Simulation summary

KSrGeNbO6 [F-43m, cubic] was studied in r2SCAN, where its calculated band gap equals 3.46 eV.

Within r2SCAN, RhCo4Fe3 [P4/mbm, tetragonal] is found to have a mass density of 8.87 g/cm3, a ΔE vs. competing phases of 26 meV/atom, a cohesive energy (E_coh) of 4.94 eV atom⁻¹ and a DOS(EF) of 0.64 per eV per atom.

Ca2CoFe2N3 [Immm] was studied in r2SCAN, where its maximum local moment m_max equals 2.53 μ_B, its spontaneous magnetization equals 0.00 T, its magnitude of the spin polarization at the Fermi level equals 0.00 % and its lowest energy among non-FM spin configurations, referenced to FM equals -299 meV per magnetic atom.

Mn2Sr4NCl9 [P-42_1m, tetragonal] was studied in r2SCAN+U+rVV10, where its mass density equals 3.23 g/cm3 and its ΔE vs. competing phases equals 43 meV/atom.